First-principles data

ordered Sr0.5Ca0.5PdSn2Si [C2, No. 5] by PBEsol => formation energy from the elements -0.40 eV/atom
C10H8I2N2Pd [C2/c, No. 15] by HISS+SOC => calculated direct band gap 2.720 eV, directionally averaged hole effective mass (harmonic mean) 1.991 m_0
SrCaZr2O6 [P4/mmm] by MACE-MPA-0 (machine-learned potential) => formation energy from the elements -3.29 eV/atom
Ni2PdCuSn4 [P-3m1] by PBEsol => V/N 17.8 Å³ per atom
Ti2Pd3Au4 [C2/m], on the lattice of Hf2Pd3Au4 by r2SCAN => D(E) averaged from about 0.2 eV below to about 0.2 eV above EF 0.460 states/eV per atom
Cu2In intermetallic [C2/m, No. 12] by r2SCAN => V/N 15.0 Å³ per atom
ordered Mo0.75W0.25S3 [Cm, No. 8] by rev-vdW-DF2 => median photon energy of the optical transitions 2.638 eV, directionally averaged hole effective mass (harmonic mean) 0.730 m_0
BaGa2B2Se7 [R32] by r2SCAN (remark: doubtful) => directionally averaged hole effective mass (harmonic mean) 3.661 m_0
VCrCo6 intermetallic [P-6m2, No. 187] by HSE06 (remark: doubtful: it includes the strain energy of another functional's geometry) => formation energy from the elements 0.71 eV/atom
BaCu2InSe3S [Cm], -3% uniaxial strain along [010] by vdW-DF-C09 => D(E) averaged from about 0.2 eV below to about 0.2 eV above EF 0.409 states/eV per atom
LaIrAs (lanthanum iridium arsenide) [I41md, No. 109], uniaxial [100] strain of -3% by r2SCAN => strain energy 4.997 meV atom⁻¹, tension-positive uniaxial stress -2.562 GPa
Pd7AlGe2 (palladium aluminum germanide) [I4/mmm, No. 139] by PBEsol => D(E) averaged from about 0.2 eV below to about 0.2 eV above EF 0.294 states/eV per atom